transition-state theory on rev-vdW-DF2//r2SCAN+rVV10 (no better than guessing on published processes) gives the initial uptake of bis(tert-butylimido)bis(dimethylamido)molybdenum after the inhibitor (dimethylamino)trimethylsilane (100 Pa; a full layer wherever it stays) on bare Mo(110) against amorphous Si3N4 having 4.3 NH2 and 4.3 NH sites per nm² (P_prec = 10 Pa) (remark: this method missed its lab check on sticking probabilities; first steps on ideal surfaces, not a film's selectivity; one patch of a glass that a learned potential made; the slab has a lower form; this approach missed its lab check on selectivity; uptake on Mo(110) may be too low) a log10 of the uptake rate ratio of Mo(110) to Si3N4 at 150 °C of -8.3.